Computed values

When trigonal Mo4SSe4Te3 (P3m1) ((0001) biaxial strain, ε = +3%) is calculated with PBE+D3(BJ), the out-of-plane strain normal to (0001) is -1.261 %.